First-principles data

Crystal  Symmetry  Theory  Result
C$_2$H$_2$BNF$_4$  P2$_1$  r2SCAN+rVV10  effective hole mass 27° away from the [101] direction 3.8 m₀; hole effective mass along b 7.4 m₀; effective hole mass 4° away from the [10$\bar{1}$] direction 12 m₀
K2Co(SeO3)2  C2/m  r2SCAN+U  hole effective mass along b 9.8 m₀; m*$_h$,a 13 m₀
Be$_2$(BO$_3$)(OH)·H$_2$O  P1  r2SCAN+rVV10  hole effective mass at 29° from the a axis 3.2 m₀; hole eff. mass (44° from bc-plane normal) 4.8 m₀; hole mass 40° off the (010) normal 16 m₀
Tl2Ag2NpSe4  C2/m  r2SCAN+rVV10  hole effective mass along b 0.50 m₀; hole effective mass at 16° from the a axis 2.5 m₀; m$_h$* (16° from c*) 3.8 m₀
beta-K2SO4-type Rb$_2$CoCl$_4$  -  r2SCAN+U+rVV10  hole effective mass along b 5.0 m₀; m*$_h$,a 12 m₀; hole effective mass along the c axis 34 m₀
C$_{13}$H$_{18}$BrNO  P2$_1$  r2SCAN+rVV10  hole effective mass along b 28 m₀; hole effective mass along the c axis 29 m₀
ordered K$_{0.5}$Na$_{0.5}$F  R$\bar{3}$m  DFT (r2SCAN)  ab-plane hole mass 7.8 m₀; hole effective mass along the c axis 5.7 m₀
ordered MgTe$_{0.8}$Se$_{0.2}$  P3m1  r2SCAN+rVV10  ab-plane hole mass 1.0 m₀
NaLi$_2$Bi$_3$S$_6$  C2/m  DFT (r2SCAN)  hole effective mass at 14° from the a axis 1.0 m₀; m$_h$* (14° from c*) 1.6 m₀; hole effective mass along b 2.0 m₀
Ba$_2$Cu$_2$Te$_4$O$_{11}$Br$_2$  P$\bar{1}$  DFT (r2SCAN)  m$_h$* along [1$\bar{1}$0] 0.76 m₀; m$_h$* along [110] 2.0 m₀
Y$_3$IrO$_7$  Cmcm  DFT (r2SCAN)  hole effective mass along the c axis 2.6 m₀; hole effective mass along b 3.8 m₀; m*$_h$,a 7.5 m₀
Sr3Sn2MoO9  C2/m  r2SCAN+U  hole effective mass along b 4.3 m₀; hole eff. mass (3° from bc-plane normal) 9.8 m₀; hole band mass in a direction inclined at 3° to [001] 43 m₀
C$_8$H$_8$Cd$_2$N$_{16}$  P2$_1$/c  r2SCAN+rVV10  hole effective mass along b 9.3 m₀; hole eff. mass (9° from bc-plane normal) 19 m₀
NaHoSiO$_4$  Pnma  DFT (r2SCAN)  hole effective mass along b 1.5 m₀; hole effective mass along the c axis 3.8 m₀
Ba$_3$PrInS$_6$  R$\bar{3}$c  r2SCAN+rVV10  ab-plane hole mass 2.0 m₀; hole effective mass along the c axis 3.4 m₀
LiSbO3  Pnna  DFT (r2SCAN)  hole effective mass along the c axis 1.2 m₀; hole effective mass along b 4.3 m₀; m*$_h$,a 8.6 m₀